diamond cubic Si (Fd-3m), interstitial vanadium (V, which isn't a vacancy), charge 0, spin 5/2, about Td symmetry, nucleus: V with 10 Si at 2.49 to 2.73 Å, part of the defect and with the most spin; DD-PBE0 on HSE06 geometries (remark: the ground state is unsure); net spin within the atom's Voronoi cell 2.639 electrons